formula	system	theory	remark	isotropic hyperfine constant A_iso of ¹H [MHz]	principal value of A(¹H) with the smallest magnitude [MHz]	principal ¹H hyperfine coupling constant of intermediate magnitude [MHz]	¹H A-tensor principal value (largest by absolute value) [MHz]
amorphous form of InGaZnO4	H atom (neighbours Zn at 1.73 Å (which has 4 O); nearest O at 2.42 and 2.46 Å) with the most spin in its sphere at interstitial H (charge 0; as H on metal; nearest metals Zn at 1.7 Å, Zn at 2.7 Å, Zn at 2.8 Å, Ga at 2.9 Å and Zn at 3.0 Å)	LAK on r2SCAN geometries	a learned potential made the glass; this form is never the stable one in HSE06	1030	1030	1030	1032